First-principles data

[ωB97M-V/SMD//B3LYP-D4 with no outer waters] [As(H2PO4)2(OH)4]⁻(aq), octahedral, singlet, ligand bound by 2 phosphoryl O, protonated at phosphoryl O ×4; ligand, in any protonation state: phosphate: minimum As–O(phosphoryl) Wiberg bond order = 0.46, largest As–O(phosphoryl) Wiberg bond index of the ligand = 0.53, lowest As–OH WBI = 0.61, highest Wiberg bond index (WBI) between As and a hydroxide ligand = 0.67